According to DFT-r2SCAN, SrTi2SnO6 in P4/mmm has a V/N of 12.0 Å³/atom.
According to DFT-PBEsol, 4H-gold in P63/mmc has a density of 18.91 g/cm3, a unit-cell parameter a of 2.888 Å and a c lattice constant of 9.573 Å. Measurements on Au (native gold, Fm-3m) find a density of 19.3 g/cm³.
According to DFT-PBEsol, NbCr2ZrP4 in Pm (at p = 6 GPa) has an electronic density of states near the Fermi level (within about 0.2 eV) of 0.525 states/eV per atom, a spin polarization around the Fermi energy of 10.72 % and a maximum atom-resolved spin moment of 2.465 Bohr magnetons.
According to PW91, PbIBr (lead bromide iodide) in P4/nmm (remark: doubtful: it includes the strain energy of another functional's geometry) has an E_f of -0.84 eV per atom.